First-principles data

bare Pt(111), surface Pt atom (bonded to 9 Pt, and to O of the adsorbate; level with the adsorbate-free surface's top heavy atom) beside intact adsorbed MeOH, coverage 0.94 per nm² by r2SCAN ΔSCF on r2SCAN+rVV10 geometries → binding energy of the Pt 4f7/2 photoemission line (zero at the Fermi level, calibrated using one measured line) 70.98 eV, binding energy offset of the platinum 4f7/2 photoemission peak from the substrate's own peak -0.08 eV, Pt 4f7/2 core-level shift excluding final-state screening, relative to the same line of the substrate -0.05 eV, final-state contribution to the Pt 4f7/2 core-level shift relative to the substrate peak -0.03 eV